Computed values

* YScCu6 [P4/mmm]: optB88-vdW ΔEf -0.2 eV/atom
* CuAu3Ag8 [C2/m]: EAM (force field) (remark: doubtful: the cell and its end members may not have kept one structure) excess enthalpy over a mechanical mixture of Immm AuAg2 and Immm CuAg2 -4.544 meV per atom
* HI [Cmc21], at 1 GPa: LDA frequency of the lowest Γ-point optical mode (negative values denote imaginary frequencies) 47.65 cm^-1
* Nb5Bi [Cmmm]: SevenNet-l3i5 (machine-learned potential) (remark: doubtful: it relaxed to a cell whose proportions differ from the given one's by over 8%) bulk modulus B 158 GPa